DFT results

| compound | space group | theory | result |
|---|---|---|---|
| InAu5Mg6 | #71 | r2SCAN | resistivity × MFP, worst axis 12.3 ×10⁻¹⁶ Ω m² |
| MnLiK2Cl6 | #164 | r²SCAN+U+rVV10 | volume per atom 23.6 Å³ per atom |